{"formula": "ZrSe2I2", "sg": "#2", "xc": "r²SCAN+D3(BJ)", "CBM effective mass [m_e]": 1.74}
{"formula": "ZrGeSeTe3", "sg": "#36", "xc": "HISS+SOC", "CBM effective mass [m_e]": 0.46}
{"formula": "PbCu2O2", "sg": "I41/amd", "xc": "GGA-PBEsol", "CBM effective mass [m_e]": 0.34}
{"formula": "Cs2ReFBr5", "sg": "I4mm", "xc": "GGA-PBEsol", "remark": "not the ground state", "CBM effective mass [m_e]": 1.23}
{"formula": "Mg4In2AsPN8", "sg": "#6", "xc": "MS-B86bl", "CBM effective mass [m_e]": 0.23}
{"formula": "InGa5Se2S4", "sg": "#8", "xc": "DFT-LDA", "CBM effective mass [m_e]": 0.15}
{"formula": "Y2Zr2O7", "sg": "C2/m", "xc": "r²SCAN", "CBM effective mass [m_e]": 0.51}
{"formula": "Au3Al3Se5S", "sg": "#8", "xc": "HISS", "remark": "doubtful", "CBM effective mass [m_e]": 0.30}
{"formula": "Ag2SiTe3", "sg": "#36", "xc": "GGA-PBEsol", "CBM effective mass [m_e]": 0.07}
{"formula": "Hf3TiS4Se4", "sg": "Pm", "xc": "rVV10", "remark": "doubtful: the gap is so narrow that the bands may be inverted", "CBM effective mass [m_e]": 0.63}
{"formula": "AuAlS2", "sg": "#166", "xc": "r²SCAN", "CBM effective mass [m_e]": 0.32}
{"formula": "Mg2ZnCd2O5", "sg": "#8", "xc": "r²SCAN+D4", "CBM effective mass [m_e]": 0.24}